{"formula": "TaLuSe₄", "sg": "P2/c", "case": "uniaxial strain ∥ [010]: -3%", "xc": "r2SCAN", "volume [Å³/atom]": 24.2}
{"formula": "Cu₂Si", "sg": "Cmcm", "xc": "PBEsol", "density of states within about 0.2 eV of the Fermi level [states/eV per atom]": 0.197, "shear modulus (Hill average) [GPa]": 70.10, "Young's modulus (Hill average) [GPa]": 183.1, "Drude plasma energy (mean over directions) [eV]": 5.347, "resistivity times mean free path, ρλ (mean over directions) [10⁻¹⁶ Ω m²]": 15.55, "energy relative to the P-62m structure [meV/atom]": -17.37}
{"formula": "Ga5AlN2Sb4", "sg": "P3m1", "xc": "HISS", "volume [Å³/atom]": 22.4}
{"formula": "InGaAl2P4", "sg": "P-42m", "case": "+2.4% uniaxial strain along [001]", "xc": "GFN1-xTB (tight binding)", "volume [Å³/atom]": 22.9}
{"formula": "BiSnCu", "sg": "P6₃mc", "case": "under 2 GPa pressure", "xc": "r²SCAN-L", "volume [Å³/atom]": 24.2}
{"formula": "IrNb", "sg": "P4/mmm", "case": "uniaxial strain ∥ [100]: -0.5%", "xc": "LDA", "lowest optical phonon at the zone centre (negative if imaginary) [cm⁻¹]": 150.8}
{"formula": "In₄NAs₂Bi", "sg": "I4̄", "xc": "HSE06", "calculated band gap [eV]": 0.00}
{"formula": "NiSe₂", "sg": "P3̄m1", "case": "+2.4% (0001) biaxial strain", "xc": "rVV10", "remark": "without LO-TO splitting", "top optical phonon [cm-1]": 234}
{"formula": "ordered YTe₀.₅S₀.₅", "sg": "R3̄m", "xc": "MS0", "density of states within about 0.2 eV of the Fermi level [states/eV per atom]": 0.320, "mean Fermi velocity [10⁵ m/s]": 3.774}
{"formula": "Ni₂FeTe₄", "sg": "C2/m", "xc": "HSE06", "calculated band gap [eV]": 0.00}
{"formula": "K₂NaCsI₄", "sg": "P2/m", "xc": "SevenNet-l3i5 (machine-learned potential)", "volume [Å³/atom]": 47.2}
{"formula": "GaScAg₂Se₂Te₂", "sg": "C2", "xc": "PET-MAD-S 1.6 (machine-learned potential)", "bulk modulus [GPa]": 47}
{"formula": "β-BeO", "case": "+3% (110) biaxial strain", "xc": "r²SCAN+D3(BJ)", "remark": "without LO-TO splitting", "top optical phonon [cm-1]": 962, "experiment": "unstrained BeO (bromellite, P63mc): highest zone-centre phonon 1097 cm⁻¹ (Raman)"}
{"formula": "ordered Si₂.₅Ge₁.₅C", "sg": "R3m", "case": "under 6 GPa pressure", "xc": "r2SCAN", "lowest optical phonon at the zone centre (negative if imaginary) [cm⁻¹]": 65.56}
{"formula": "Si4GeSn3", "sg": "R3m", "case": "+2% biaxial strain in the (0001) plane", "xc": "HSE06", "mean in-plane stress, positive in tension [GPa]": 2.607}
{"formula": "NbFeCoSi", "sg": "F-43m", "xc": "vdW-DF-cx", "density of states within about 0.2 eV of the Fermi level [states/eV per atom]": 0.327, "mean Fermi velocity [10⁵ m/s]": 2.489, "spin polarisation near the Fermi level [%]": 85.60, "largest spin moment on one atom [μB]": 1.095}
{"formula": "Pb₄CGe₃", "sg": "P4̄m2", "case": "-3% (001) biaxial strain", "xc": "MACE-MPA-0 (machine-learned potential)", "remark": "without LO-TO splitting", "top optical phonon [cm-1]": 347}
{"formula": "Zn₂HgCdSe₄", "sg": "P4̄2m", "xc": "GLLB-SC", "mean electron mass [m_e]": 0.07}
{"formula": "cubic perovskite CsGeBr₃", "xc": "HSE06", "volume [Å³/atom]": 34.5}
{"formula": "InAgI₄", "sg": "I4̄", "xc": "PBEsol", "static permittivity": 6.7}
{"formula": "RhIr2", "sg": "I4/mmm", "xc": "HSE06", "energy of formation [eV/atom]": -0.02}
{"formula": "W₂InCsO₈", "sg": "P3̄m1", "case": "-3% (101̄0) biaxial strain", "xc": "PBEsol", "static permittivity": 5.8}
{"formula": "ordered BaSe₀.₂₅Te₀.₇₅", "sg": "Pmmm", "case": "-0.8% (001) biaxial strain", "xc": "r²SCAN+D4", "energy relative to the unstrained cell [meV/atom]": 5.603, "mean in-plane stress, positive in tension [GPa]": -0.530}
{"formula": "Al₂In₄PAs₅", "sg": "P3m1", "xc": "PET-OMAD-S (machine-learned potential)", "volume [Å³/atom]": 25.9}